{"formula": "Mg4AlGa3Te4Se6", "sg": "Cm", "xc": "BEEF-vdW", "excess enthalpy over a mechanical mixture of P-3m1 Mg2Ga2Te2Se3 and P-3m1 Mg2Al2Te2Se3 [meV per atom]": -0.329}
{"formula": "Mg2AlGaTe2Se3", "sg": "C2/m", "xc": "rev-vdW-DF2", "excess enthalpy over a mechanical mixture of P-3m1 Mg2Ga2Te2Se3 and P-3m1 Mg2Al2Te2Se3 [meV per atom]": -0.868}